{"compound": "O vacancy with added N near the amorphous SiO2/amorphous InGaZnO4 interface (model 2)", "system": "distance from interface 1 into the amorphous InGaZnO4: 2.3 Å", "method": "r2SCAN meta-GGA", "remark": "one site in one model; shallow levels aren't counted; the defect moves or rebonds away from this site; includes a wider rearrangement of the stack; a more oxidized form may be more stable", "lowest-formation-energy charge state with the Fermi level at the valence band edge of amorphous InGaZnO4 [e]": 5}
{"compound": "interstitial F near the interface of amorphous Al2O3 on amorphous InGaZnO4", "system": "6.3 Å into the amorphous InGaZnO4 from interface 2, bonded to 2 In at charge +1, bonded to 2 In + 1 Zn at charge -1", "method": "HSE06 hybrid DFT", "remark": "one site in one model; shallow levels aren't counted; includes a wider rearrangement of the stack; the defect moves or rebonds away from this site; its depth differs with its charge", "lowest-formation-energy charge state with the Fermi level at the valence band edge of amorphous InGaZnO4 [e]": 1, "equilibrium defect charge in the n-type limit, E_F = E_C of amorphous InGaZnO4 [e]": -1}
{"compound": "oxygen interstitial close to the amorphous HfO2/amorphous InGaZnO4 interface", "system": "0.8 Å into the amorphous InGaZnO4 from interface 2, bonded to 1 Hf + 1 In + 1 O at charge +1, bonded to 1 Ga + 2 Hf at charge -2", "method": "r2SCAN meta-GGA", "remark": "one site in one model; shallow levels aren't counted", "lowest-formation-energy charge state with the Fermi level at the valence band edge of amorphous InGaZnO4 [e]": 1, "equilibrium defect charge in the n-type limit, E_F = E_C of amorphous InGaZnO4 [e]": 0.00}